Calculated properties

Crystal  Space group  Case  Functional  Remark  Result
monoclinic ZrO2  P21/c  Si on Zr's site next to a vacancy of O, charge +1, spin 1/2, on the O site with 3 Zr at a mean 2.09 Å, about C1 symmetry, nucleus: Zr with 6 O at 2.04 to 2.35 Å, 3.82 Å from the atom with the most spin  HSE06  hardly checked against measurements for such a metal; this charge is never the stable one; the orbital term is left out, and may be large; the isotropic part lacks core polarization  anisotropic component (A∥ − A_iso)/2 of the ⁹¹Zr hyperfine tensor -12.0 MHz
CdSe  F4̄3m  under (111)[112̄] shear, all other stress components relaxed  r2SCAN  -  stored elastic energy under 1.4% shear deformation 0.2 meV per atom; stored elastic energy under 3.5% shear deformation 1.1 meV per atom; stored elastic energy under 7% shear deformation 4.4 meV per atom; stored elastic energy under 10.5% shear deformation 9.4 meV per atom; stored elastic energy under 14% shear deformation 15.9 meV per atom; stored elastic energy under 17.5% shear deformation 23.8 meV per atom
dissociation of adsorbed Hf(CH₃) into Hf* and CH₃* on Hf/N-terminated HfN(100)  -  -  r2SCAN+rVV10//rev-vdW-DF2  this method puts whole depositions too far uphill  reaction energy at infinite separation of the adsorbed species 0.61 eV
c-BN  -  B antisite on the N site, charge +4, C3v symmetry, atom: the defect's B, with 3 N and 3 B as neighbours  r2SCAN  -  on-site force constant along the stiffest axis (all other atoms fixed) 20.1 eV/Å²; on-site IFC (intermediate axis, other atoms fixed) 19.9 eV/Å²; on-site force constant along the softest direction (all other atoms fixed) 17.6 eV/Å²